Q: What does PBEsol give for a Sb substitutional on Zn (Sb_{Zn}) in ordered Cd0.75Zn0.25O (space group No. 31) (on 1 of 4 sublattice sites) (remark: doubtful)?
A: The substitution energy is 0.98 eV.

Q: What does HSE06 give for AgAs2PdSr(100) surface (space group No. 129) (8.8 Å thick film)?
A: The density of states within about 0.2 eV of the Fermi level is 0.253 states/eV per atom.

Q: What does MEAM (force field) give for MoPd2(11-20) surface (space group No. 166) (11.0 Å thick film)?
A: The surface energy is 2.02 J/m².

Q: What does OFR2 give for CoRhTiZn(110) surface (space group No. 216) (4.2 Å thick film)?
A: The work function is 4.47 eV.

Q: What does optB88-vdW give for a (001) film of ScZnIn2 (about 7 Å thick ({0001} on the underlying hexagonal axes), with Hg for the outermost In)?
A: The work function is 4.16 eV.

Task: estimate the PBEsol result for a Bi substitutional on Si (Bi_{Si}) (next to 2 C) in C2Ge3Si4Sn (space group No. 8) (on 1 of 12 sublattice sites).
Answer: density of states within about 0.4 eV of the Fermi level 0.179 states/eV per atom

Q: What does LDA give for a neutral native Nb interstitial (Nb_{i}) in Ba3KNb4O12 (space group No. 123) (40-atom supercell, elemental reference states) (remark: doubtful: it includes the strain energy of another functional's geometry)?
A: The formation energy is 5.70 eV.

Task: estimate the PBEsol result for a neutral C-site vacancy (V_{C}) (site 5 of 5) in C5CrTi3Zr (space group No. 160) (40-atom supercell, elemental reference states).
Answer: formation energy -0.40 eV